Task: estimate the vdW-DF-cx result for the Hf2ZrVN4 (11-20) surface [R3m, no. 160] (film 6.3 angstroms in thickness) (remark: doubtful: it includes the strain energy of another functional's geometry).
Answer: surface energy 3.03 J/m2

Q: What does r2SCAN+SOC give for L12 Pt3Ag [Pm-3m]?
A: The formation energy is 0.03 eV/atom.

Q: What does r²SCAN give for Pt2Cu [P63/mmc, no. 194]?
A: The density of states within about 0.2 eV of the Fermi level is 0.848 states/eV per atom.

Q: What does r²SCAN give for the Al4N2PAs (11-20) surface [P3m1, no. 156] (film 5.3 angstroms in thickness)?
A: The ionization potential is 5.45 eV.

Q: What does HSE06 give for the (110) surface of ScTiCu4Al2 [I41/amd] (10.7 Å film)?
A: The density of states within about 0.2 eV of the Fermi level is 0.361 states/eV per atom.

Q: What does vdW-DF3-opt2 give for a (110) film of La4Sc (about 8 Å thick ({100} on the underlying cubic axes), with Y for the outermost La)?
A: The density of states within about 0.2 eV of the Fermi level is 2.361 states/eV per atom.

Q: What does r²SCAN give for the BaAg3In (100) surface [I4mm, no. 107] (film 10.0 angstroms in thickness)?
A: The surface energy is 0.67 J/m2.

Q: What does r²SCAN give for Ra2PdO3 [Immm, no. 71]?
A: The volume is 18.9 Å³/atom.

Q: What does HISS give for MgCd5HgTe7 [P1, no. 1]?
A: The calculated widest gap near the Fermi level is 1.772 eV and the calculated gap between filled and empty levels is 1.772 eV.

Task: estimate the LDA result for ScI3 (scandium iodide) [R-3, no. 148].
Answer: calculated band gap 2.06 eV

Q: What does GGA-PBEsol give for Hf2TiRh3 [P4/mmm, no. 123]?
A: The volume is 16.0 Å³/atom.

Task: estimate the MACE-MPA-0 (machine-learned potential) result for Sr3CaZn4O8 [Pm, no. 6].
Answer: formation energy -2.23 eV/atom